Computed values

We ran PET-OMat-S (machine-learned potential) on monoclinic CoMnNi6Pt in Cm and found that its E_form is -0.07 eV atom⁻¹.